DFT results

LaRhAg2 in I4/mmm was studied in r2SCAN, where its ΔEf equals -0.4 eV/atom. Within r2SCAN+U, SrCuMg(PO4)2 in P-1 is found to have a 3d orbital population per Cu atom (occupied states) of 9.2, a Cu 3d-band center vs. VBM (occupied states) of -3.09 eV, a 3p orbital population per P atom (occupied states) of 1.0, a P 3p-band center vs. VBM (occupied states) of -5.15 eV, a 2p orbital population per O atom (occupied states) of 5.1 and an O 2p-band center vs. VBM (occupied states) of -2.90 eV. Within r2SCAN+rVV10, C₃₀H₃₂Cl₂Cu₂N₆O₂S₂ in C2/m, No. 12 is found to have a mean Bader atomic volume of nitrogen of 13.0 Å^3, a mean Bader atomic volume of hydrogen of 6.0 Å^3, a mean Bader atomic volume of copper of 14.4 Å^3, a mean Bader atomic volume of carbon of 10.1 Å^3, a mean Bader atomic volume of oxygen of 17.1 Å^3 and a mean Bader atomic volume of sulfur of 15.1 Å^3. Sc₁₂MgIn₃ in P4/mmm, No. 123 was studied in r2SCAN, where its 3d orbital population per Sc atom (occupied states) equals 1.9, its centre of gravity of the occupied Sc 3d states with respect to the Fermi energy equals -0.96 eV, its 5s orbital population per In atom (occupied states) equals 1.3, its centre of gravity of the occupied In 5s states with respect to the Fermi energy equals -5.85 eV, its 5p orbital population per In atom (occupied states) equals 2.9 and its centre of gravity of the occupied In 5p states with respect to the Fermi energy equals -1.89 eV.